DFT results

Crystal, Symmetry, System, Theory, Result
Ta2Nb3As5, C2/m, at 6 GPa, r2SCAN, volume 18.0 Å³ per atom
alpha-Mg2SiO4, -, -, PBEsol, hole mass (harmonic mean over directions) 2.101 m_e